Simulation summary

Task: estimate the r²SCAN result for orthorhombic PdGeS (space group #29).
Answer: optical dielectric constant 22.0, lattice contribution to the static dielectric constant 7.21, refractive index 4.69, refractive index anisotropy (Δn) 0.310, optical reflectivity at photon energies below Eg 0.420 and optical polarizability 10.8 Å³ per formula unit

Q: What does r²SCAN give for cubic strontium stannate?
A: The optical dielectric constant is 3.87, the lattice contribution to the static dielectric constant is 36.0, the refractive index is 1.97, the refractive index anisotropy (Δn) is 0.000, the optical reflectivity at photon energies below Eg is 0.106 and the optical polarizability is 7.81 Å³ per formula unit.

Task: estimate the r2SCAN+rVV10 and HSE06 result for Gd(NO3)(OH)2 (space group P21).
Answer: optical dielectric constant 2.95, lattice contribution to the static dielectric constant 4.66, refractive index 1.72, refractive index anisotropy (Δn) 0.124, optical reflectivity at photon energies below Eg 0.070 and optical polarizability 8.28 Å³ per formula unit

Task: estimate the r²SCAN result for cubic barium zinc indium oxide Ba₃Zn₅In₂O₁₁ (space group #216).
Answer: optical dielectric constant 4.15, lattice contribution to the static dielectric constant 10.5, refractive index 2.04, refractive index anisotropy (Δn) 0.000, optical reflectivity at photon energies below Eg 0.117 and optical polarizability 36.4 Å³ per formula unit

Task: estimate the HSE result for triclinic CuS₂O₇ (space group #2).
Answer: optical dielectric constant 2.47, refractive index 1.57, refractive index anisotropy (Δn) 0.086, optical reflectivity at photon energies below Eg 0.050 and optical polarizability 10.7 Å³ per formula unit

Q: What does HSE give for hexagonal WMo₃Se₂S₆ (space group #187)?
A: The optical dielectric constant is 11.4, the refractive index is 3.38, the refractive index anisotropy (Δn) is 1.414, the optical reflectivity at photon energies below Eg is 0.295 and the optical polarizability is 41.6 Å³ per formula unit.

Q: What does HSE give for Sm3SbO7 (space group Cmcm)?
A: The optical dielectric constant is 3.86, the refractive index is 1.96, the refractive index anisotropy (Δn) is 0.006, the optical reflectivity at photon energies below Eg is 0.106 and the optical polarizability is 18.0 Å³ per formula unit.

Task: estimate the r2SCAN and r2SCAN+rVV10 result for monoclinic C₆H₃Li₂N₃O₇ (space group #4).
Answer: optical dielectric constant 2.64, lattice contribution to the static dielectric constant 2.40, refractive index 1.62, refractive index anisotropy (Δn) 0.241, optical reflectivity at photon energies below Eg 0.057 and optical polarizability 18.0 Å³ per formula unit

Q: What does HSE give for tetragonal calcium nickel nitride Ca₂NiN₂ (space group #139)?
A: The optical dielectric constant is 5.86, the refractive index is 2.42, the refractive index anisotropy (Δn) is 0.472, the optical reflectivity at photon energies below Eg is 0.172 and the optical polarizability is 11.3 Å³ per formula unit.

Task: estimate the r2SCAN+U and HSE06 result for Ba2MnTiO6 (space group R-3m).
Answer: optical dielectric constant 5.31, lattice contribution to the static dielectric constant 27.7, refractive index 2.30, refractive index anisotropy (Δn) 0.147, optical reflectivity at photon energies below Eg 0.156 and optical polarizability 18.4 Å³ per formula unit

Task: estimate the HSE result for hexagonal LaSeF (lanthanum fluoride selenide) (space group #194).
Answer: optical dielectric constant 5.49, refractive index 2.34, refractive index anisotropy (Δn) 0.085, optical reflectivity at photon energies below Eg 0.161 and optical polarizability 9.11 Å³ per formula unit

Q: What does HSE give for monoclinic LiInP₂O₇ (lithium indium diphosphate) (space group #4)?
A: The optical dielectric constant is 2.53, the refractive index is 1.59, the refractive index anisotropy (Δn) is 0.016, the optical reflectivity at photon energies below Eg is 0.052 and the optical polarizability is 11.2 Å³ per formula unit.

Task: estimate the HSE result for trigonal BiGaTeO₆ (space group #149).
Answer: optical dielectric constant 4.42, refractive index 2.10, refractive index anisotropy (Δn) 0.009, optical reflectivity at photon energies below Eg 0.126 and optical polarizability 14.7 Å³ per formula unit

Task: estimate the r²SCAN result for SrNb6O16 (space group Amm2) (remark: has imaginary modes).
Answer: optical dielectric constant 5.73, refractive index 2.39, refractive index anisotropy (Δn) 0.367, optical reflectivity at photon energies below Eg 0.169, optical polarizability 43.4 Å³ per formula unit and highest longitudinal-optic (LO) polar mode frequency 942 1/cm

Q: What does r2SCAN and r2SCAN+rVV10 give for SiTe (space group Cmc21)?
A: The optical dielectric constant is 10.7, the lattice contribution to the static dielectric constant is 2.32, the refractive index is 3.27, the refractive index anisotropy (Δn) is 0.463, the optical reflectivity at photon energies below Eg is 0.282 and the optical polarizability is 10.4 Å³ per formula unit.

Task: estimate the r2SCAN and r2SCAN+rVV10 result for orthorhombic ZrGeTeSe₃ (space group #36).
Answer: optical dielectric constant 10.3, lattice contribution to the static dielectric constant 3.52, refractive index 3.21, refractive index anisotropy (Δn) 0.610, optical reflectivity at photon energies below Eg 0.276 and optical polarizability 28.0 Å³ per formula unit

Task: estimate the HSE result for RbY(SeO3)2 (space group Pnma).
Answer: optical dielectric constant 2.83, refractive index 1.68, refractive index anisotropy (Δn) 0.102, optical reflectivity at photon energies below Eg 0.065 and optical polarizability 15.9 Å³ per formula unit

Q: What does HSE give for monoclinic titanium tin oxide TiSnO₄ (space group #8)?
A: The optical dielectric constant is 4.69, the refractive index is 2.17, the refractive index anisotropy (Δn) is 0.188, the optical reflectivity at photon energies below Eg is 0.136 and the optical polarizability is 8.94 Å³ per formula unit.

Task: estimate the r²SCAN result for 3R-copper indium oxide.
Answer: optical dielectric constant 4.99, lattice contribution to the static dielectric constant 3.23, refractive index 2.23, refractive index anisotropy (Δn) 0.203, optical reflectivity at photon energies below Eg 0.146 and optical polarizability 7.45 Å³ per formula unit

Q: What does HSE give for tetragonal potassium strontium vanadium oxide K₂SrV₄O₁₂ (space group #125)?
A: The optical dielectric constant is 2.96, the refractive index is 1.72, the refractive index anisotropy (Δn) is 0.072, the optical reflectivity at photon energies below Eg is 0.070 and the optical polarizability is 29.9 Å³ per formula unit.

Task: estimate the r2SCAN and r2SCAN+rVV10 result for rhombohedral potassium samarium sulfide KSmS₂ (space group #166).
Answer: optical dielectric constant 4.57, lattice contribution to the static dielectric constant 7.12, refractive index 2.14, refractive index anisotropy (Δn) 0.279, optical reflectivity at photon energies below Eg 0.132 and optical polarizability 13.8 Å³ per formula unit

Task: estimate the HSE result for lanarkite (monobasic lead sulfate).
Answer: optical dielectric constant 3.66, refractive index 1.91, refractive index anisotropy (Δn) 0.100, optical reflectivity at photon energies below Eg 0.098 and optical polarizability 14.1 Å³ per formula unit
In the lab, it shows a refractive index of 2.007 (lanarkite, at 589 nm).

Q: What does HSE give for CaMnTeO6 (space group P-31c)?
A: The optical dielectric constant is 3.98, the refractive index is 2.00, the refractive index anisotropy (Δn) is 0.365, the optical reflectivity at photon energies below Eg is 0.111 and the optical polarizability is 13.3 Å³ per formula unit.

Task: estimate the r2SCAN and r2SCAN+rVV10 result for trigonal indium hafnium fluoride In₂HfF₆ (space group #164).
Answer: optical dielectric constant 3.34, lattice contribution to the static dielectric constant 26.1, refractive index 1.83, refractive index anisotropy (Δn) 0.139, optical reflectivity at photon energies below Eg 0.086 and optical polarizability 16.3 Å³ per formula unit